Calculated properties

cleavage of chain-like *C6 into *CCCC and *C2 on the Si-terminated (111) facet of NiSi2, chain-C6: a chain of bare carbon atoms by optB88-vdW//rev-vdW-DF2 (remark: the same calculation in rev-vdW-DF2 missed its lab check; the surface itself rearranges) -> Ea from the adsorbed reactant 1.92 eV
originally bare rutile-type TiO2(110) slab with 7.8 O nm⁻² removed and 2 F added in place of each, reaction O(surface) + 2 HF(g) → 2 F(surface) + H2O(g), 1.15 nm² cell by HSE06//r2SCAN+rVV10 (remark: not checked against measurements; a rebuilt layer, which a real surface needn't reach; sensitive to the slab's thickness) -> mean ΔE_rxn from zero up to this coverage -1.19 eV, average ΔE of reaction over the coverage range from 5.2 per nm² to the present coverage -1.02 eV
amorphous In-Ga-Zn oxide (In:Ga:Zn = 5:1:3), Ga atom (bonded to 4 O; 2.98 Å from the defect) at interstitial H (charge +1; as a hydroxyl; nearest metals Zn at 2.4 Å, In at 2.7 Å, Ga at 2.8 Å, In at 2.8 Å and Zn at 3.0 Å) by r2SCAN (remark: not checked against measurements; a learned potential made the glass; without the cell's charged background, about 0.2 eV higher per unit of positive charge; with the core hole its sign may differ) -> Ga 1s binding energy shift in the initial-state approximation, relative to the Ga mean in the pristine film -0.04 eV, initial-state Ga 1s core-level binding energy shift relative to the same atom in the defect-free structure 0.00 eV
a 3-atom Rh cluster on bare wurtzite ZnO(10-10), lowest form found, unreacted with the surface by PBEsol (remark: the same calculation in r2SCAN+rVV10 missed its lab check; rests on an intact structure that is metastable against reacting with the surface) -> E_(N−1) + E1 − EN (adsorbed clusters and isolated adatom) 2.26 eV
hydrogenated amorphous silicon carbonitride (a-SiCN:H, 21 at.% H, Si46N32C26H28 cell), one H2 molecule, at one cell's bottleneck, in a ring of 8 Si, 4 C and 4 N atoms, centred 1.62 Å from the nearest atom of the undisturbed glass, closest contact H to H 1.57 Å, at the transition state by r2SCAN+rVV10 (remark: the glass is a bond-switching model; for the intact gas, which may also react with the glass) -> atoms-in-molecules (AIM) net molecular charge -0.04 e, bond length r of the molecule 0.751 angstrom, largest single-atom displacement of the glass network 0.29 angstrom, strain energy of the glass network 0.17 eV
IGZO (space group P2/m, No. 10), Ge_i migration, with its cations ordered, path: the lowest for long-range travel along one line, charge +2 by r2SCAN (remark: a rival form or path lies close; not checked against measurements) -> activation energy for migration under hydrostatic strain, volume change -1.5% 1.600 eV, activation energy for migration under hydrostatic strain, volume change +1.5% 1.517 eV, diffusion barrier at -2% equibiaxial strain in the (001) plane 1.552 eV, Em under [100] uniaxial stress at -1% strain 1.580 eV, Em under [100] uniaxial stress at +1% strain 1.544 eV
Ti(CH3)2Cp adsorbed on Si-terminated TiSi(210) (axes b < c < a) by rev-vdW-DF2 -> smallest bond length between Ti of the adsorbate and Si of the surface 2.53 angstrom, nearest-neighbor distance from adsorbate Ti to surface Ti 3.10 angstrom, smallest bond length between C of the adsorbate and Ti of the surface 2.31 angstrom, smallest bond length between H of the adsorbate and Ti of the surface 2.04 angstrom, longest titanium-carbon bond length in the adsorbate 2.42 angstrom, d_max(C-C) within the adsorbate 1.43 angstrom
Cr-substituted polar orthorhombic ZrO2 with Cr on 6.25% of cation sites and 1.56% of the O sites vacant to compensate it, stress-free, one quasi-random Zr30Cr2O63 cell by HSE06 -> mean static dielectric constant at fixed strain 24.2, ε11^S (static, a = long axis) 20.3, constant-strain static dielectric constant, b-axis component 25.5, clamped static relative permittivity along the polar axis c 26.6
fluorite-type platinum dialuminide, averaged over orientations, single crystal with fully diffuse surfaces by r2SCAN + SOC + a Boltzmann size-effect model (remark: not checked against measurements; its bulk resistivity comes from a calculation that missed its lab check) -> ρ_film (5 nm, 295 K) 15.8 μΩ·cm, ρ_film (10 nm, 295 K) 11.8 μΩ·cm, ρ_film (20 nm, 295 K) 9.67 μΩ·cm, ρ_film (50 nm, 295 K) 8.38 μΩ·cm
elementary step MoO2I2* + Zn* → MoO2I* + ZnI* on Mo(110) by r2SCAN+rVV10//rev-vdW-DF2 (remark: the same calculation in rev-vdW-DF2 missed its lab check; the barrier may be too low, as DFT didn't follow the whole path) -> activation energy Ea (reference: reactants adsorbed separately) 1.10 eV
gas-phase reaction Hf(CH3)2Cp2 + C6H5OH → Hf(OC6H5)(CH3)Cp2 + CH4, second reactant: a molecular model of a phenolic hydroxyl; surface modeled: an oxidised carbon mask, or a resist by ωB97X-D3(BJ) -> ΔS‡ (298 K, 1 bar, singlet path, vs. separated reactants) -211.6 J/(mol K), ΔZPVE from the separated reactants to the singlet TS 2.0 kJ/mol
Ru(cymene) adsorbed on Ru(10-11), cymene: p-cymene by rev-vdW-DF2 (remark: this method missed its lab check) -> ΔEf (vs. Ru(s), CH4(g), H2(g)) 6.75 eV
elementary step CH2C(C)CH2* + * → CH2C(C)CH* + H* on RuAl(100) with Al termination by r2SCAN+rVV10//rev-vdW-DF2 (remark: not checked against measurements) -> ΔE of reaction with adsorbates at infinite separation 1.70 eV
hydroxylated monoclinic ZrO2(-111), with 4.5 bridging OH per nm², reaction O-H* + Ru(EtCp)2 → O-Ru(EtCp)* + EtCpH (Ru(EtCp)2 = bis(ethylcyclopentadienyl)ruthenium) at a full inhibitor layer of butanethiol (bound by BuSH + OH* → C4H9S* + H2O; 3.0 per nm²), less one molecule per cell,, 1.33 nm² cell, gas at 10 Pa by transition-state theory on ωB97M-V//r2SCAN+rVV10 (remark: not checked against measurements; from a constrained structure, not a true saddle; other bonds change too; with estimated vibrations) -> log10 of net reaction events per site per second at 150 °C, disregarding competing reactions -21.9, log10 of net reaction events per site per second at 250 °C, disregarding competing reactions -18.0, log10 of net reaction events per site per second at 350 °C, disregarding competing reactions -15.3
substitutional nitrogen impurity (N_O) in amorphous In-Ga-Zn-O of composition In:Ga:Zn = 1:4:1, at an O site originally bonded to Ga at 1.85 Å, Ga at 1.90 Å, Ga at 2.13 Å, Zn at 2.20 Å by DD-PBE0 (remark: a learned potential made the glass; not checked against measurements, and a related check on crystals missed; one site in one model; includes a lasting rearrangement of the glass) -> (-/+) CTL below the CBM 1.35 eV, (-/+) CTL above the VBM 2.67 eV
zinc blende Al0.83Sc0.17N doped with 4.17% Y on the cation sites, stress-free, one quasi-random Al38Sc8Y2N48 cell by r2SCAN+rVV10 -> effective number of nearest neighbors of Al 4.0, average bond distance of Al to its bonded neighbors 1.907 angstrom, effective number of nearest neighbors of Sc 4.0, average bond distance of Sc to its bonded neighbors 2.065 angstrom, effective number of nearest neighbors of Y 4.0, average bond distance of Y to its bonded neighbors 2.185 angstrom
elementary step TiI* → Ti* + I* on C49-TiSi2(021) with Si termination (cell axes a < c < b) by rev-vdW-DF2 (remark: the surface itself rearranges) -> transition-state Ti–I bond length for the bond being broken 3.01 angstrom, imaginary frequency of the transition state (magnitude, rigid slab) 9 cm⁻¹, net adsorbate charge at the transition state from Bader analysis 0.51 e, E_ZPE(TS) − E_ZPE(IS) -0.01 eV
Si(100)-(2×1), with one F on each dimer atom, surface Si atom (bonded to F and 2 Si, and to C of the adsorbate; 1.4 Å below the adsorbate-free surface's top heavy atom; one of 2 alike) beside reacted CO (inserted into a surface Si-Si bond), coverage 0.85 per nm² by r2SCAN+rVV10 (remark: other products may be lower) -> Si–F bond length 1.60 angstrom, bond length d(Si-Si) 2.35 angstrom, silicon–carbon bond distance to the adsorbate 1.95 angstrom
Ta(CH3CH(CH2)CH3)(CH3)3Cl* + H* → Ta(CH3)3Cl* + CH3CH(CH3)CH3* on the Al-terminated Al3Ta(110) surface by optB88-vdW//rev-vdW-DF2 (remark: this method puts whole depositions too far uphill) -> ΔE of reaction with adsorbates at infinite separation -1.69 eV
Bi-substituted polar orthorhombic Hf0.5Zr0.5O2 with Bi on 12.5% of cation sites and 3.12% of the O sites vacant to compensate it, stress-free, one quasi-random Hf14Zr14Bi4O62 cell by r2SCAN+rVV10 -> effective number of nearest neighbors of Bi 5.6, average bond distance of Bi to its bonded neighbors 2.287 angstrom, effective number of nearest neighbors of Hf 6.5, average bond distance of Hf to its bonded neighbors 2.126 angstrom, effective number of nearest neighbors of Zr 6.3, average bond distance of Zr to its bonded neighbors 2.133 angstrom
Lu-substituted polar orthorhombic Hf0.5Zr0.5O2 with Lu on 6.25% of cation sites and 1.56% of the O sites vacant to compensate it, stress-free, one quasi-random Hf15Zr15Lu2O63 cell, lowest unconstrained path found for polarization reversal in 32 formula units by HSE06 on r2SCAN+rVV10 geometries -> calculated band gap (at the transition state) 5.43 eV
hydroxylated α-Al2O3 (0001) facet with bridge-bonded OH at a surface concentration of 15.3/nm², C atom (bonded to 3 H and Zn; one of 2 alike) of intact adsorbed ZnMe2, coverage 0.73 per nm² by HSE06 ΔSCF on r2SCAN+rVV10 geometries (remark: not checked against measurements) -> core-level C 1s binding-energy shift (relative to C bonded to 3 H and Zn in gaseous ZnMe2) -1.63 eV
the gas-phase dissociation Ni(OAc) → Ni + OAc by CCSD(T)//ωB97X-D3(BJ) (remark: not checked against measurements) -> BDE(0 K) 4.28 eV
pair of neutral Mo and Cs atoms in vacuum, lowest electronic state found, relative to the separate atoms by scalar-relativistic Hartree-Fock (remark: not checked against measurements) -> V(r = 0.8 Å) 668.6 eV, V(r = 0.9 Å) 432.3 eV, V(r = 1 Å) 287.9 eV, V(r = 1.1 Å) 194.6 eV, V(r = 1.2 Å) 133.4 eV, V(r = 1.3 Å) 92.00 eV